DFT results

crystal & space group & method & density of states within about 0.2 eV of the Fermi level [states/eV per atom] \\
\hline
PtCu4 & Immm & r²SCAN & 0.344 \\